Calculated properties

[PBEsol] MoVN₂ (No. 194), P-3m1 order with 25% unlike pairs: density of states within about 0.4 eV of the Fermi level = 0.425 states/eV per atom, energy relative to the P3m1 order with 12% unlike pairs = 7.579 meV/atom
[PBE+D3(BJ)] HfSeS (No. 164), +3% biaxial strain in the (0001) plane: hole mass (harmonic mean over directions) = 0.282 m_e, energy relative to the unstrained cell = 18.55 meV/atom, mean in-plane stress, positive in tension = 4.105 GPa
[LDA] Ga₃In₃NAs₅ (No. 6), +0.8% uniaxial strain along [001]: energy relative to the unstrained cell = 0.558 meV/atom, uniaxial stress, positive in tension = 0.990 GPa
[PW91] Co₂RuV₃Si₃ (No. 44), -2.4% biaxial strain in the (001) plane: density of states within about 0.2 eV of the Fermi level = 0.460 states/eV per atom
[EAM (force field)] hcp Ag (remark: without LO-TO splitting): highest zone-center phonon frequency = 172 cm⁻¹
[LDA] B2NP (P3m1): density of states within about 0.4 eV of the Fermi level = 0.176 states/eV per atom
[PBEsol] MoTiLiNaO₆ (No. 146): formation energy = -2.42 eV per atom
[PBE] InTe, isolated sheet: mean in-plane Young's modulus of the sheet = 38.33 N/m
[PBEsol] ordered Hf₀.₄Ti₀.₆N (No. 139), +1.5% uniaxial strain along [100]: density of states within about 0.2 eV of the Fermi level = 0.375 states/eV per atom, energy relative to the unstrained cell = 3.010 meV/atom, uniaxial stress, positive in tension = 6.341 GPa
[PBEsol] InCu₂ScO₄ (No. 12): lowest optical phonon at the zone centre (negative if imaginary) = 60.37 cm⁻¹
[LDA] ordered Hf₀.₇₅Zr₀.₂₅O₂ (No. 115): volume = 10.7 Å³ per atom
[PET-OMat-S (machine-learned potential)] Bi2WO6 (Cmce), +1% uniaxial strain along [001]: energy relative to the unstrained cell = 0.813 meV/atom, uniaxial stress, positive in tension = 1.873 GPa